WF6/a-SiO2 with 4.1 surface OH groups per nm² (associative (non-dissociative) adsorption at 0.69 nm⁻²) was studied in rev-vdW-DF2//r2SCAN+rVV10 (remark: the same calculation in r2SCAN+rVV10 missed its lab check; one small patch, and a learned potential made the glass; the surface is metastable, as it has a lower form; at best metastable, as a reacted form is lower in r2SCAN+rVV10), where its adsorption energy (negative if bound) equals -0.44 eV.